Crystal; Symmetry; Case; Method; Typical nearest-neighbor distance d(Nb–Nb) [Å]; Typical dNN(Nb→Al) [Å]; Typical dNN(Nb→Ru) [Å]; Typical nearest-neighbor distance d(Al–Al) [Å]; Typical dNN(Al→Ru) [Å]; Typical nearest-neighbor distance d(Ru–Ru) [Å]
cubic ruthenium monoaluminide (RuAl); #221; random substitution of aluminum by niobium, Al-site fraction 6%, overall site fraction 2.8/100; PBEsol; 4.71; 2.97; 2.61; 2.96; 2.57; 2.95